Computed values

At the ωB97M-V/SMD//B3LYP-D4 with no outer waters level, [TiO(C₆H₅NO₂)(H₂O)₄]2+ in water (distorted octahedral, singlet, ligand bound by 1 carboxyl O, protonated at ring N; ligand, in any protonation state: picolinate) shows an intrinsic atomic orbital charge on Ti of 1.45 e, an intrinsic atomic orbital charge on the picolinate ligand of 0.41 e, an intrinsic atomic orbital charge on the oxo ligand of -0.57 e, a mean intrinsic atomic orbital charge per water ligand of 0.18 e and an intrinsic atomic orbital charge on the most positive H of 0.457 e.